First-principles data

DFT (r2SCAN) run on oxygen vacancy with incorporated chlorine near the interface of amorphous SiO₂ on amorphous InGaZnO₄, model 2, 3.2 Å into the amorphous InGaZnO4 from interface 1 (remark: one site in one model; shallow levels aren't counted) finished: stable defect charge from VBM to CBM of amorphous InGaZnO₄ = 1 e
TASK run on an O vacancy with added H and F near the interface of amorphous Al2O3 on amorphous InGaZnO4, 0.7 Å into the amorphous InGaZnO4 from interface 2 (remark: one site in one model; shallow levels aren't counted) finished: stable defect charge from VBM to CBM of amorphous InGaZnO₄ = 2 e